Q: What does r2SCAN give for Ba$_3$GdIrO$_6$ (space group R$\bar{3}$c)?
A: The nearest neighbours (Ir–O) is 2.12 Å, the nearest neighbours (Gd–O) is 2.32 Å and the nearest neighbours (Ba–O) is 2.68 Å.